Computed values

Task: estimate the DFT-r2SCAN result for NiUGe in Pnma.
Answer: crystallographic density D_x 11.41 g/cm3, energy above the lowest-energy combination of other phases -61 meV per atom, atomisation energy per atom 5.18 eV atom⁻¹ and density of states at the Fermi level 0.77 per eV per atom

Q: What does r2SCAN+U give for WFeNdNaO₆ in P2₁ (remark: 4f moments left out)?
A: The maximum atomic magnetic moment μ_max is 3.42 μB, the magnetization is 0.00 T and the energy advantage of parallel spin alignment over the best alternative arrangement is -5 meV per magnetic atom.